First-principles data

formula & space group & case & functional & remark & result \\
\hline
Sc$_{2}$RhGa$_{3}$ & #194 & $\mathrm{Cd_{Ga}}$, 1 of 18 replaced & DFT-PBEsol & doubtful: the average over energy may be far from the value at the Fermi level itself, and can even change the other way & near-Fermi-level density of states (DOS, window half-width ≈ 0.4 eV) 0.606 states/eV per atom \\
BaHf4S8 & R-3m & - & DFT-HSE06 & - & near-Fermi-level density of states (DOS, window half-width ≈ 0.4 eV) 0.288 states/eV per atom \\
CrFe$_{4}$Rh & #216 & neutral $\mathrm{Rh_{Cr}}$, supercell size: 24 atoms & DFT-PBEsol & doubtful & near-Fermi-level density of states (DOS, window half-width ≈ 0.4 eV) 0.997 states/eV per atom; spin polarisation near the Fermi level 13.85 %; total spin moment m$_{s}$ of the cell 23.92 μB; maximum atom-resolved spin moment 2.356 μB \\
Ge8Si5C3 & Cm & As substituting for Si (site 1 of 5), 1 in 15 & DFT (LDA) & - & near-Fermi-level density of states (DOS, window half-width ≈ 0.4 eV) 0.165 states/eV per atom \\
Ca$_{2}$IrPt$_{3}$Si$_{4}$ & #115 & - & r2SCAN+SOC & - & near-Fermi-level density of states (DOS, window half-width ≈ 0.4 eV) 0.342 states/eV per atom \\
beta-diniobium carbide & - & $\mathrm{Ce_{Nb}}$, 1 of 18 replaced & r2SCAN+SOC & - & near-Fermi-level density of states (DOS, window half-width ≈ 0.4 eV) 0.576 states/eV per atom \\
Pt$_{2}$Ni$_{2}$Cu$_{2}$Al$_{9}$ & #164 & neutral $\mathrm{Va_{Ni}}$, supercell size: 45 atoms & DFT-PBEsol & - & near-Fermi-level density of states (DOS, window half-width ≈ 0.4 eV) 0.235 states/eV per atom \\
Sr$_{2}$Au$_{3}$Ga$_{4}$Bi & #115 & neutral $\mathrm{Va_{Au}}$ (8-fold site), supercell size: 30 atoms & HSE12s & - & near-Fermi-level density of states (DOS, window half-width ≈ 0.4 eV) 0.313 states/eV per atom \\
CaYPt$_{2}$ & #123 & neutral $\mathrm{Pt_{Ca}}$, supercell size: 32 atoms & DFT-PBEsol & - & near-Fermi-level density of states (DOS, window half-width ≈ 0.4 eV) 0.390 states/eV per atom \\
Ca2Co4Ge3P & P4mm & neutral Co vacancy (next to 4 Ge), 40-atom cell & GAM & - & near-Fermi-level density of states (DOS, window half-width ≈ 0.4 eV) 0.632 states/eV per atom; spin polarisation near the Fermi level 7.06 %; total spin moment m$_{s}$ of the cell 3.884 μB; maximum atom-resolved spin moment 0.584 μB \\
Sc$_{5}$TeSe$_{5}$ & #2 & $\mathrm{Br_{Se}}$ (site 3 of 3), 1 of 15 replaced & optB88-vdW & - & near-Fermi-level density of states (DOS, window half-width ≈ 0.4 eV) 0.535 states/eV per atom \\
LaYAgZn & #216 & - & BEEF-vdW & - & near-Fermi-level density of states (DOS, window half-width ≈ 0.4 eV) 1.075 states/eV per atom \\